First-principles data

ordered Mg₀.₄Hg₀.₂Zn₀.₄Te [No. 160], R3m ordered phase, 12% dissimilar pairs / HSE06+D3(BJ) (remark: doubtful: it includes the strain energy of another functional's geometry) / energy relative to the R3m order with 0% unlike pairs -0.204 meV/atom